Calculated properties

When B incorporated on the N sublattice in ordered In0.125Al0.875N (Cm, No. 8) (atomically ordered alloy, substitution at the 2a Wyckoff site, 4 neighbouring Al atoms, average site–Al distance 1.94 Å) is calculated with r2SCAN with HSE06 band edges (remark: a charge may not be stable; an unsure finite-size correction; the host's gap may be too narrow), the (6+/4+) charge transition level above the VBM is 0.29 eV and the (6+/4+) charge transition level below the CBM is 4.24 eV. We ran PBEsol ΔSCF on r2SCAN+rVV10 geometries on an O atom (bonded to H and C; donating an H bond to O) of intact adsorbed acetylacetone (enol) on bare β-Ga2O3(010) (coverage 0.73 per nm²) (remark: not checked against measurements; the surface is metastable, as it has a lower form; at best metastable, as a reacted form is lower; a bond of the surface opens) and found that its O 1s core-level shift (CLS) vs. O bonded to H and C in gas-phase Hacac is -1.32 eV. We ran RPBE on a normally bonded Si-N pair near the polar-face 4H-SiC/nitrided SiO2 interface (0.3 Å into the amorphous SiO2 from interface 1, the Si face, (0001), of 4H-SiC against nitrided SiO2, total charge 0, reaction: Si-N + HF → Si-F + H-N) (remark: one path at one site in one model; an end point may not be fully relaxed; the path dips below its start; not checked against measurements) and found that its energy change from the isolated neutral site and gaseous HF to the initial state is 1.24 eV. We ran r²SCAN on a Zn atom (bonded to 4 O; 3.78 Å from the defect) at interstitial H (charge +1; as a hydroxyl; nearest metals Ga at 2.4 Å, Zn at 2.5 Å, Ga at 2.6 Å, Zn at 3.1 Å and Zn at 3.1 Å) in Ga-Zn-O in the amorphous phase (Ga:Zn at. ratio 1:1) (remark: such values missed their lab check; a learned potential made the glass; includes a lasting rearrangement of the glass) and found that its ⁶⁷Zn C_Q is 23.6 MHz and its asymmetry parameter of the nuclear quadrupole interaction is 0.24. When the band of the O-H stretch of weakly hydrogen-bonded OH bonded to Hf and Si (one mode per cell) at the reacting site after the step Al-O-H* + HfCl4 → Al-O-HfCl3* + HCl (earlier: AlMe3 monomer binds at O-H and loses Me as CH4, then H2O replaces the grafted group's Me with OH, releasing CH4 (twice)) on hydroxylated α-cristobalite SiO2(101) (single silanols, 4.9 OH/nm²) (slab model with a cell area of 1.6 nm²) is calculated with r2SCAN+rVV10 (remark: the product may have lower forms), the ⟨d⟩ of the stretching bonds is 0.980 Å, the longitudinal Cartesian force constant between the bonded atoms is 41.6 eV/Å² and the length of the H···O hydrogen bond is 2.36 Å. When an Al atom (bonded to 3 N, and to O of the surface) of intact adsorbed Al(NMe2)3 on hydroxylated monoclinic HfO2(-111), with 2.3 terminal OH and 2.3 bridging OH per nm² (coverage 0.76 per nm²) is calculated with r2SCAN on r2SCAN+rVV10 geometries, the ground-state QTAIM charge of Al is 2.43 e, the Bader charge on core-ionised Al, counting the hole's positive charge is 2.75 e and the number of electrons gained by the adsorbate on core-hole formation from Bader analysis, which overestimates the charge transfer is 0.24. We ran LAK on r2SCAN geometries on an O atom (bonded to 2 In and 3 Zn at 2.07 to 2.31 Å) in In-Zn-O in the amorphous phase (In:Zn at. ratio 1:2) (melt-quench model no. 4, without defects) (remark: such values missed their lab check; a learned potential made the glass) and found that its electric quadrupole coupling constant C_Q of the O-17 nucleus is 2.52 MHz. When the vapor-phase conversion of Pt(CH3)2(CO) into PtH(SiHCl2)(CH3)2(CO) via SiH2Cl2 oxidative addition is calculated with collision-limit rate theory on r2SCAN-D4//ωB97X-D3(BJ) (remark: the same calculation in ωB97M-V missed its lab check on rates; no saddle was found, and the real rate may be far lower; may be far slower at low pressure; the bond is only partly broken in the product), the upper bound on log10 k_HPL at 100 °C (k in cm³/molecule/s) is -9.6, the upper bound on log10 k_HPL at 200 °C (k in cm³/molecule/s) is -9.5, the upper bound on log10 k_HPL at 300 °C (k in cm³/molecule/s) is -9.5 and the upper bound on log10 k_HPL at 400 °C (k in cm³/molecule/s) is -9.5. When the cleavage of one Al–Cl bond in adsorbed Al(N(CH3)2)Cl2 to give adsorbed Al(N(CH3)2)Cl and Cl on Al-terminated NiAl(100) is calculated with harmonic transition-state theory on r2SCAN+rVV10//rev-vdW-DF2 (remark: the same calculation in rev-vdW-DF2 missed its lab check on barriers), the log10 of the forward rate coefficient in s⁻¹ at 200 °C is 9.7, the log10 of the forward rate coefficient in s⁻¹ at 300 °C is 10.2, the log10 of the forward rate coefficient in s⁻¹ at 400 °C is 10.6, the log10(k_rev/s⁻¹) at 300 °C, per site at unit coverages is 8.5 and the log₁₀ of the surface reaction probability per collision from the gas phase at 300 °C is 0.0. We ran binary-encounter-Bethe (BEB) theory on G0W0 levels//ωB97X-D3(BJ) on gaseous SnF4 (name: tin tetrafluoride) (remark: not checked against measurements) and found that its total electron ionization cross section at 20 eV is 0.943 Å², its total electron ionization cross section at 30 eV is 3.29 Å², its total electron ionization cross section at 50 eV is 5.82 Å², its total electron ionization cross section at 70 eV is 6.91 Å², its total electron ionization cross section at 100 eV is 7.41 Å² and its total electron ionization cross section at 200 eV is 6.80 Å². We ran r2SCAN ΔSCF on r2SCAN+rVV10 geometries on a surface Cu atom (bonded to 9 Cu, and to F of the adsorbate; 0.1 Å above the adsorbate-free surface's top heavy atom; one of 2 alike) beside intact adsorbed GaF3 on clean Cu(111) (areal coverage of 1.14 per square nanometer) (remark: its lab check passed, but had no case like this) and found that its Cu 2p3/2 binding energy (referenced to the Fermi level, calibrated to one measured line) is 932.35 eV, its ΔEB(Cu 2p3/2) relative to the substrate line is -0.46 eV, its Cu 2p3/2 initial-state shift vs. the substrate line is -0.46 eV and its core-hole screening contribution to the Cu 2p3/2 BE shift relative to the substrate signal is 0.00 eV. We ran r2SCAN+rVV10 on rescaled rev-vdW-DF2 geometries on Pd in place of one Si atom 0.6 Å below the Ni-terminated δ-Ni2Si(100) surface (axes b < a < c) (remark: the same calculation in rev-vdW-DF2 missed its lab check on pure metals; the clean slab may be magnetic) and found that its Pd-for-Si substitution energy vs. solid palladium and silicon is 2.45 eV.